low-density amorphous InGaZnO4 (4.75 g/cm³), O atom (neighbours Zn at 1.90 Å (which has 3 O), In at 2.10 Å (5 O), In at 2.10 Å (6 O)), quenched, defect-free, sample ID 6, 1 eV broadening applied, energy calibrant: measured ZnO peak
functional: r2SCAN with half a core hole
remark: such values missed their lab check; a learned potential made the glass
onset of the O K-edge absorption (where the cross-section reaches 0.25 Mb): 531.52 eV
centroid of the O K-edge absorption (over 528 to 548 eV): 538.49 eV
peak energy of the O K-edge absorption (1st of 4 peaks): 533.5 eV
peak energy of the O K-edge absorption (2nd of 4 peaks): 536.3 eV
peak energy of the O K-edge absorption (3rd of 4 peaks): 539.2 eV
peak energy of the O K-edge absorption (4th of 4 peaks): 543.5 eV